Computed values

We ran PBE+D3 on a sheet of GaS (two layers, parallel, S over S) and found that its calculated band-gap energy is 2.29 eV. We ran DFT (PBEsol) on InAlCd2Cu2Mn2 in P4mm (1 + 1 superlattice) and found that its calculated band-gap energy is 0.00 eV. When W3Mo3Nb2 in R-3m (2 + 2 superlattice) is calculated with DFT (LDA), the enthalpy of formation is -0.07 eV/atom. When GaAlIn2Sc2N6 in Cm (1 + 1 superlattice) is calculated with DFT (PBE), the crystallographic density D_x is 5.024 g/cm3, the mean nearest-neighbor separation is 2.005 Å, the unit-cell edge length a is 5.937 Å, the unit-cell edge length b is 10.34 Å, the c lattice constant is 5.388 Å and the cell angle beta (conventional cell) is 90.21 degrees. When W2Se3Te in P3m1 is calculated with PBE+D3(BJ), the atomic volume is 20.9 Å^3/atom. We ran PBEsol+D3 on a sheet of SbBiSeTe2 (two layers, turned 180°, Te over Te) and found that its calculated E_g^dir is 0.671 eV. We ran rVV10 on Mo2Ta in Fmmm (remark: doubtful: it includes the strain energy of another functional's geometry) and found that its enthalpy of formation is -0.08 eV/atom. We ran DFT (PBE) on BiSb in P21/m (4 + 4 superlattice) and found that its atomic volume is 34.5 Å^3/atom. When Cu2OS in P-4m2 is calculated with DFT (PBE), the calculated band-gap energy is 0.00 eV. We ran DFT (PBE) on Hg2NaSr in Fm-3m and found that its density of electronic states g(E) within roughly 0.4 eV on either side of the Fermi level is 0.751 states/eV per atom. We ran MACE-MPA-0 (machine-learned potential) on Sc2ZrAs2Se2 in Pmmm and found that its enthalpy of formation is -1.23 eV/atom. When a sheet of WSSe (two layers, turned 180°, S over W) is calculated with r²SCAN+rVV10 (remark: doubtful), the ionisation energy is 4.53 eV.